Simulation summary

* Ge(111), with one H on each top Ge atom, etch step (*Ge)2GeF2 + HF(g) → (*Ge)GeF3 + *GeH (HF breaking the Ge-Ge back bond; once the site has reacted with 1 HF), 1.25 nm² cell: r2SCAN+rVV10 Ge-F distance at the transition state (a bond that the reaction forms) 1.97 Å, Ge-H distance at the transition state (a bond that the reaction forms) 1.78 Å, scissile F–H bond length in the transition structure 1.20 angstrom, TS bond distance of the Ge–Ge bond cleaved in the reaction 2.96 angstrom, lower limit of the transition-state imaginary vibrational frequency 845 cm-1
* fluorinated rutile GeO2(110), with 5.6 terminal F and 5.6 bridging F per nm², etch step *GeF2 + HF(g) → *GeF2-F + H (on 1 O) (HF splitting its H-F bond), at a site with one Ge that starts bonded to O at 1.84, O at 1.84, O at 1.86, O at 1.86, F at 1.92 and F at 1.92 Å, 1.07 nm² cell: r2SCAN+rVV10 (remark: other bonds change too; sensitive to the slab's thickness) Ge-F distance at the transition state (a bond that the reaction forms) 1.89 Å, scissile F–H bond length in the transition structure 1.18 angstrom, lower limit of the transition-state imaginary vibrational frequency 775 cm-1
* Si(111) surface with each topmost Si atom bonded to one H atom, etch step (*Si)GeHF2 + HF(g) + H2O(g) → *SiH + GeHF3(g) + H2O(g) (HF breaking the last Ge-Si back bond, with H2O as the proton's relay), A_cell = 1.15 nm²: r2SCAN+rVV10 Ge-F distance at the transition state (a bond that the reaction forms) 1.81 Å, O-H distance at the transition state (a bond that the reaction forms) 0.98 Å, Si-H distance at the transition state (a bond that the reaction forms) 1.82 Å, scissile F–H bond length in the transition structure 3.25 angstrom, scissile O–H bond length in the transition structure 1.32 angstrom, scissile Ge–Si bond length in the transition structure 2.60 angstrom
* Si0.5Ge0.5(100)-(2×1), with one F on each dimer atom, etch step (*Si)2GeF2 + HF(g) → (*Si)GeF3 + *SiH (HF breaking the Ge-Si back bond; once the site has reacted with 1 F2), Ge site, starting bonds (Å): F 1.72, F 1.77, Si 2.39, Si 2.40, cell 1.22 nm²: r2SCAN+rVV10 (remark: one random arrangement of the alloy) r(Ge-F) at the TS, bond formed 1.92 angstrom, r(Si-H) at the TS, bond formed 1.83 angstrom, F-H separation at the saddle point (bond broken in the reaction) 1.14 angstrom, Ge-Si separation at the saddle point (bond broken in the reaction) 3.01 angstrom, lower limit of the imaginary vibrational frequency at the transition state 748 cm-1